Within ωB97M-V//r2SCAN+rVV10, the reaction Ge2H6(g) → GeH3* + GeH3* (dissociative adsorption) at the two atoms of one dimer (bare Si and bare Si) on Si(001) 2×1 surface, H-terminated away from the reaction site, with one Ge atom immediately beneath the site (A = 2.36 nm² per surface cell) (remark: not checked against measurements) is found to have a ΔE_ads before reaction (negative if bound) of -0.61 eV and an overall reaction energy, from the separated reactants to the product of -2.80 eV.
Within r2SCAN-D4//ωB97X-D3(BJ), the reaction C6F12O(g) + e⁻ → (CF3)2CFCO⁺(g) + C2F5⁻(g) + e⁻ (parent molecule: perfluoro(2-methyl-3-pentanone)) (remark: not checked against measurements) is found to have a thermochemical onset at 0 K of 9.94 eV.